Simulation summary

LaFe2Si in R-3m by MACE-MPA-0 (machine-learned potential) => shear modulus (Hill average) 36.41 GPa, Young's modulus (Hill average) 95.42 GPa, elastic constant C11 219.4 GPa, elastic constant C12 94.42 GPa, elastic constant C13 30.22 GPa, elastic constant C33 96.62 GPa
Mg3HgZn2S2Se4 in P1 by GGA-PBEsol => shear modulus (Hill average) 19.07 GPa, Young's modulus (Hill average) 51.40 GPa, highest zone-centre vibration of the computed cell 338.1 cm⁻¹, energy of mixing from Mg2ZnSSe2 and Hg2ZnSSe2 in the Imm2 structure 1.016 meV/atom, Poisson's ratio (Hill average) 0.348, longitudinal speed of sound in a polycrystal 4.247 km/s